{"formula": "Sn₂Cd₂SeTe₃", "sg": "Pmm2, No. 25", "case": "ε_[001] = -2.4%, uniaxial", "xc": "rev-vdW-DF2", "maximum distance from Sn to its first-shell neighbors [Å]": 3.132, "average lateral strain [%]": 0.680}